Simulation summary

the gas-phase protolysis NbBr5 + CH3CH(CH3)OH → Nb(CH3CH(CH3)O)Br4 + HBr
functional: ωB97X-D3(BJ)
length of the first reactant's niobium–bromine bond undergoing reaction: 2.45 Å
Mayer bond order in reactant 1 of the Nb–Br bond involved in the reaction: 1.16
Hirshfeld atomic charge on niobium in reactant 1: 0.61 e
H–O bond length (reacting bond, second reactant): 0.96 Å
Mayer bond order in reactant 2 of the H–O bond involved in the reaction: 0.98